DFT results

## Ca2MgSi2O7 [P-421m], Au substituting for Mg, 1 in 4
DFT-r2SCAN results
substitution energy E_sub: 8.0 eV

## tetragonal TiRh4Zn2Al [P4/mmm], Ta-on-Ti substitution, site fraction 1/4
optB88-vdW results
remark: doubtful: it includes the strain energy of another functional's geometry
substitution energy E_sub: 0.5 eV

## orthorhombic AgNCO [Cmcm], Fe-on-Ag substitution, site fraction 1/8
rVV10 results
substitution energy E_sub: 0.6 eV

## rhombohedral In7P3As4 [R3], Te-on-As substitution (site 2 of 2), site fraction 1/8
DFT-PBEsol results
remark: doubtful
substitution energy E_sub: 0.1 eV

## Sc4GeAsTe2 [P2/m], Sb substituting for As, 1 in 4
r2SCAN+SOC results
remark: doubtful: it includes the strain energy of another functional's geometry
substitution energy E_sub: 1.2 eV

## cubic Cs2SnHgBr6 [Fm-3m], In-on-Sn substitution, site fraction 1/4
DFT-PBEsol results
remark: doubtful: the k-mesh, or the interpolation on it, may be too coarse
substitution energy E_sub: -0.3 eV

## full-Heusler LiIrGa2, Si-on-Ga substitution, site fraction 1/16
PET-OMAD-S (machine-learned potential) results
substitution energy E_sub: -0.2 eV

## monoclinic NbTe4 [C2/c], Co-on-Nb substitution, site fraction 1/6
DFT-PBEsol results
substitution energy E_sub: 2.7 eV

## hexagonal GdInO3 [P6_3cm], N-on-O substitution (site 4 of 4), site fraction 1/18
DFT-PBEsol results
remark: doubtful
substitution energy E_sub: 5.4 eV

## Zr6BiSb [Pm-3], As substituting for Bi, 1 in 4
DFT (LDA) results
remark: doubtful: it includes the strain energy of another functional's geometry
substitution energy E_sub: -0.9 eV

## tetragonal SrCuSF [P4/nmm], Bi-on-S substitution, site fraction 1/8
PET-OMat-S (machine-learned potential) results
substitution energy E_sub: 3.0 eV

## phi-AgIn2 [I4/mcm], Al substituting for Ag, 1 in 8
MACE-MPA-0 (machine-learned potential) results
substitution energy E_sub: 0.3 eV

## InGa2Al3Sb6 [Pm], Tl substituting for Ga (site 1 of 2), 1 in 8
DFT-HSE06 results
remark: doubtful: it includes the strain energy of another functional's geometry
substitution energy E_sub: 0.8 eV

## Cu2GeS3 [Imm2], In substituting for Ge, 1 in 5
optPBE-vdW results
remark: doubtful: it includes the strain energy of another functional's geometry
substitution energy E_sub: -0.6 eV

## monoclinic HfZr2TaS8 [C2/m], Se-on-S substitution (site 3 of 4), site fraction 1/16
rVV10 results
substitution energy E_sub: 0.6 eV

## monoclinic TlSbP2S6 [P2_1], Cd-on-Tl substitution, site fraction 1/4
DFT-r2SCAN results
substitution energy E_sub: 1.1 eV

## trigonal ScIn2N3 [P-3m1], Hf-on-Sc substitution, site fraction 1/4
r2SCAN+D3(BJ) results
substitution energy E_sub: 1.3 eV

## Ni8Ge [I4/mmm], Fe substituting for Ni (next to 1 Ge and 11 Ni), 1 in 24
r2SCAN+rVV10 results
remark: doubtful: it includes the strain energy of another functional's geometry
substitution energy E_sub: -0.2 eV

## chalcopyrite CuBS2, Pt-on-B substitution, site fraction 1/8
MACE-MPA-0 (machine-learned potential) results
substitution energy E_sub: 1.2 eV

## trigonal SrPt2B [P3_212], Al-on-B substitution, site fraction 1/9
PET-OMat-S (machine-learned potential) results
substitution energy E_sub: -0.6 eV

## Mo2Cr3Fe [R-3m], V substituting for Mo, 1 in 8
MACE-MPA-0 (machine-learned potential) results
substitution energy E_sub: -0.3 eV

## trigonal Hf2S [P-3m1], W-on-Hf substitution, site fraction 1/18
TM results
remark: doubtful: it includes the strain energy of another functional's geometry
substitution energy E_sub: 2.7 eV

## MgZn7Se2Te6 [Cm], B substituting for Zn (site 6 of 7), 1 in 14
DFT-HSE06 results
substitution energy E_sub: 4.1 eV

## orthorhombic NbWV2S8 [Imm2], P-on-S substitution (site 2 of 4), site fraction 1/16
PET-OMat-S (machine-learned potential) results
remark: doubtful: it includes the strain energy of another functional's geometry
substitution energy E_sub: 1.0 eV

## B-Ta2O5 [C2/c], Cd substituting for Ta, 1 in 8
DFT-r2SCAN results
substitution energy E_sub: 12.6 eV

## orthorhombic Hg4SSe3 [Pmn2_1], As-on-Se substitution (site 1 of 2), site fraction 1/12
vdW-DF2 results
remark: doubtful: it includes the strain energy of another functional's geometry
substitution energy E_sub: 1.3 eV

## Gd2SnS5 [Pbam], Hf substituting for Gd, 1 in 8
DFT-r2SCAN results
substitution energy E_sub: 2.0 eV

## kotulskite (PdTe) [P6_3/mmc], Ru-on-Pd substitution, site fraction 1/16
AM05 results
remark: doubtful: it includes the strain energy of another functional's geometry
substitution energy E_sub: 0.9 eV

## monoclinic RbAgZnSe2 [C2/m], Ni-on-Ag substitution, site fraction 1/6
r2SCAN+rVV10 results
substitution energy E_sub: 0.8 eV

## rhombohedral ScInN2 [R3m], S-on-N substitution (site 2 of 8), site fraction 1/24
r2SCAN+D3(BJ)-ATM results
remark: doubtful: the cell isn't fully relaxed
substitution energy E_sub: 0.8 eV

## cubic perovskite BaMoO3 [Pm-3m], Cd-on-Mo substitution, site fraction 1/8
DFT-r2SCAN results
remark: doubtful
substitution energy E_sub: 1.9 eV

## monoclinic Y4SnPTe2 [P2/m], I-on-Te substitution (site 1 of 2), site fraction 1/8
PET-MAD-S 1.6 (machine-learned potential) results
substitution energy E_sub: 0.6 eV